* LaMg2AuGa (I4mm), (001) surface, ending in half a plane of Au over 2 Mg: DFT-r2SCAN work function 3.86 eV
* Sc6Ru5Si (Cmmm), (010) surface, ending in Sc2Ru2 over Sc2Ru2: DFT-r2SCAN work function 4.08 eV
* Mn2CoGe (Imm2), (001) surface plane, MnGe-terminated, with MnCo beneath: DFT-r2SCAN work function 4.00 eV
* ZrZn (Pm-3m), (100) surface plane, Zn-terminated, with Zr beneath: DFT-r2SCAN work function 4.23 eV
* Ni5Si (Cmmm), (001) surface plane, Ni2Si-terminated, with 3 Ni beneath: DFT-r2SCAN work function 4.84 eV
* A15 V3As, (110) surface plane, As-terminated, with V beneath: DFT-r2SCAN work function 4.54 eV
* Zr8ON2 (C2/m), (100) surface, ending in Zr over Zr3N: DFT-r2SCAN work function 3.41 eV
* orthorhombic TiNiSi (Pnma), (100) surface plane, terminated by half a plane of Ti, with Ni beneath: DFT-r2SCAN work function 3.67 eV
* Sr6Ga5N (R-3c), (0001) surface plane, terminated by half a plane of Ga, with 3 Sr beneath: DFT-r2SCAN work function 3.92 eV
* Zr5Pb3S (P63/mcm), (0001) surface plane, terminated by Zr (out of Zr2S), with Zr3Pb3 beneath: DFT-r2SCAN work function 3.29 eV
* BaCo2Ge2 (I4/mmm), (101) surface plane, Ge-terminated, with Co beneath: DFT-r2SCAN work function 4.17 eV
* La10Si8O3 (P6/mmm), (10-10) surface plane, terminated by half a plane of La2O2, with La beneath: DFT-r2SCAN work function 2.26 eV
* hexagonal MnNiGe (P63/mmc), (10-10) surface plane, NiGe-terminated, with 2 Mn beneath: DFT-r2SCAN work function 4.89 eV
* TlCu4Se3 (P4/mmm), (001) surface plane, terminated by half a plane of Tl, with Se beneath: DFT-r2SCAN work function 3.57 eV
* Y2RhGa3 (Cm), (001) surface plane, YGa-terminated, with Ga beneath: DFT-r2SCAN work function 3.03 eV
* K2Hg7 (P-3m1), (10-11) surface, ending in half a plane of K over Hg: DFT-r2SCAN work function 2.48 eV
* PdBe5 (F-43m), (100) surface, ending in half a plane of Be over 2 Be: DFT-r2SCAN work function 4.83 eV
* NiBi (Cmcm), (001) surface plane, terminated by half a plane of NiBi, with NiBi beneath: DFT-r2SCAN work function 4.30 eV
* EuAgP (P63/mmc), (0001) surface plane, terminated by half a plane of Eu, with AgP beneath: DFT-r2SCAN work function 2.43 eV
* Ti4InN (Cmcm), (021) surface plane, Ti-terminated, with In beneath: DFT-r2SCAN work function 3.86 eV
* HoZn3 (Pnma), (100) surface, ending in half a plane of Zn over Zn and Zn: DFT-r2SCAN work function 4.17 eV
* Sc7GeS5 (Cmcm), (100) surface, ending in Sc7GeS5 over Sc7GeS5: DFT-r2SCAN work function 3.18 eV
* CdSn2As2 (R-3m), (10-11) surface plane, terminated by half a plane of Cd, with Sn beneath: r2SCAN+rVV10 work function 4.36 eV
* Ag2HgGeTe2Se2 (Fmm2), (001) surface, ending in half a plane of Ag over 2 Se: r2SCAN+rVV10 work function 5.17 eV
* TaNb11 (Immm), (100) surface plane, TaNb11-terminated, with TaNb11 beneath: DFT-r2SCAN work function 4.58 eV
* cubic Laves phase ThMg2, (111) surface plane, terminated by 3 Mg, with Th beneath: DFT-r2SCAN work function 3.83 eV
* HoCuPb (P63mc), (0001) surface plane, terminated by half a plane of Ho, with Cu beneath: DFT-r2SCAN work function 2.46 eV
* GaCr4S8 (F-43m), (111) surface plane, Cr-terminated, with 3 S beneath: DFT-r2SCAN work function 4.59 eV
* Cr4As3 (Cm), (001) surface plane, As-terminated, with Cr beneath: DFT-r2SCAN work function 4.82 eV
* SrPd2Bi2 (P21/m), (001) surface, ending in Sr over Bi: r2SCAN+rVV10 work function 2.50 eV
* Zr9Pt11 (I4/m), (101) surface plane, ZrPt-terminated, with Zr beneath: DFT-r2SCAN work function 3.67 eV
* FeCoSn4 (I422), (110) surface plane, terminated by 2 Sn, with Sn and FeCo beneath: DFT-r2SCAN work function 4.34 eV